Calculated properties

When As2SeTe2 (C2/m, no. 12) is calculated with PBE+D3(BJ), the V/N is 26 Å³ per atom.

We ran rSCAN on BaSrZr2O6 (Fm-3m, no. 225) and found that its average electron effective mass is 0.51 m_e.

When TaRhCo2 (P4/mmm, no. 123) ((100) in-plane biaxial strain of -0.75%) is calculated with PET-OMat-S (machine-learned potential), the V/N is 13 Å³ per atom.

We ran DFT (PBEsol) on ZrMoN2 (C2/m, no. 12) ((001) in-plane biaxial strain of +1.6%) and found that its longest Mo–neighbour distance in the first coordination sphere is 2.355 angstrom and its lattice strain Δd/d0 of the (001) planes is -1.089 %.

We ran DFT-LDA on PtIrSi2 (Pmn21, no. 31) ((001) in-plane biaxial strain of +2%) and found that its N(E) within ~0.2 eV of EF is 0.136 states/eV per atom, its energy relative to the unstrained structure is 13.14 meV/atom and its average of the two in-plane principal stresses (tension taken as positive) is 7.163 GPa.

We ran DFT (PBE) on Ta5Al2C3 (R-3m, no. 166) and found that its a is 3.100 angstrom, its unit cell dimension c is 49.87 angstrom, its calculated density is 11.94 g/cm^3, its average nearest-neighbor distance is 2.327 angstrom, its minimum first-shell coordination distance d_min of Ta is 2.183 angstrom and its longest Ta–neighbour distance in the first coordination sphere is 2.223 angstrom.

We ran revTPSS on VSi5C6 (P-4m2) (at 7.5 GPa) and found that its N(E) within ~0.4 eV of EF is 0.168 states/eV per atom.

When Pd2Au7Sn3 (P3m1, no. 156) is calculated with DFT (PBEsol), the computed energy gap is 0.0 eV.